First-principles data

## CoNi3Si4 (Pm)
DFT (r2SCAN) results
net magnetization: 0.0 μB/atom

## Au3Pd13 (Amm2)
DFT (r2SCAN) results
net magnetization: 0.3 μB/atom

## LiTiAl6 (Fm-3m)
DFT (r2SCAN) results
net magnetization: 0.0 μB/atom

## Pt3Al (Pm-3m)
DFT (r2SCAN) results
net magnetization: 0.0 μB/atom

## SnGa4O8 (C2/m)
DFT (r2SCAN) results
net magnetization: 0.0 μB/atom

## RbYSe2O6 (Pnma)
r2SCAN+rVV10 results
net magnetization: 0.0 μB/atom

## Zn5Hf (Cmmm)
DFT (r2SCAN) results
net magnetization: 0.0 μB/atom

## Hf3Pd2In3 (P-62m)
DFT (r2SCAN) results
net magnetization: 0.0 μB/atom

## TiW7 (P4/mmm)
DFT (r2SCAN) results
net magnetization: 0.0 μB/atom

## TiP (P6_3/mmc)
DFT (r2SCAN) results
net magnetization: 0.0 μB/atom